Computed values

formula & symmetry & case & functional & remark & isotropic hyperfine constant a(²⁹Si) [MHz] & b(²⁹Si) (A∥ = a + 2b) [MHz] \\
\hline
4H-silicon carbide & P6$_{3}$mc, #186 & copper substituting for silicon, 4H polytype, charge -2, spin 1/2, on the hexagonal site of Si, about Cs symmetry, nucleus: Si with 4 C at 1.81 to 1.91 Å, 3.06 Å from the atom with the most spin, mean of 2 alike & PBEsol on HSE06 geometries & the isotropic part lacks core polarization & -10.8 & -0.82 \\
α-quartz silica & P3$_{2}$21, #154 & complex formed by hydrogen in an interstitial position and the oxygen self-interstitial, charge 0, spin 1/2, about C1 symmetry, nucleus: Si with 5 O at 1.63 to 1.95 Å, 1.95 Å from the atom with the most spin & r²SCAN on HSE06 geometries & the isotropic part lacks core polarization & 21.1 & -0.71 \\
silicon & - & complex formed by substitutional platinum and oxygen in an interstitial position, charge +1, spin 1/2, about Cs symmetry, nucleus: Si with 4 Si at 2.35 to 2.37 Å, 4.01 Å from the atom with the most spin, mean of 2 alike & r²SCAN on HSE06 geometries & probably depends on the cell's size; the isotropic part lacks core polarization & -15.6 & -3.88 \\
β-silicon nitride & - & gold substituting for silicon, charge -2, spin 1/2, about C1 symmetry, nucleus: Si with 4 N at 1.65 to 1.75 Å, 3.17 Å from the atom with the most spin & DD-PBE0 on HSE06 geometries & the isotropic part lacks core polarization & 3.93 & -0.63 \\
Si2N2O & Cmc21 & B on Si's site, charge +1, spin 1, about C1 symmetry, nucleus: Si with 1 O at 1.61 Å and 3 N at 1.70 to 1.82 Å, 3.4 Å from the atom with the most spin, mean of 2 alike & DD-PBE0 on HSE06 geometries & the isotropic part lacks core polarization & 14.1 & -0.27 \\